First-principles data

C10H10Cl2HgN6O2 (space group P-1) by PET-OMAD-S+D3(BJ) (machine-learned potential) -> lowest q = 0 optical phonon frequency ν_opt (minus sign if imaginary) 17.78 cm⁻¹
yttrium disilicide (space group C2/c), using the NpSi2 cell parameters by r2SCAN -> density of states within about 0.4 eV of the Fermi energy 0.409 states/eV per atom
ordered Ge0.125Si0.875 (space group Cm), +1.6% biaxial strain in (010), no Poisson relaxation by HSE06@PBE -> computed E_gap 1.1 eV
Mg2NiGaO6 (space group R3), +1% biaxial strain in the (0001) plane, other dimensions held by GAM -> density of states within about 0.2 eV of the Fermi energy 0.548 states/eV per atom, spin polarization ratio near the Fermi energy -87.60 %, largest local spin magnetic moment μ_spin 0.192 Bohr magnetons
RuAl2 (space group Fddd) by HISS -> computed E_g^dir 1.910 eV, G_H 130.4 GPa, Young's modulus E in the Hill approximation 320.6 GPa, Voigt-Reuss-Hill Poisson ratio ν_VRH 0.230, polycrystalline longitudinal sound velocity 7.630 km/s, transverse elastic wave velocity in the polycrystal 4.521 km/s
Mg3Hg5S8 (space group R3m) by HSE06 -> computed E_gap 1.3 eV
Co2Al3 (space group P-3m1) by SevenNet-0 (machine-learned potential) -> E_form -0.6 eV atom⁻¹
Ta4Al2CN (space group P-31m) by PBEsol -> V/N 14 Å³/atom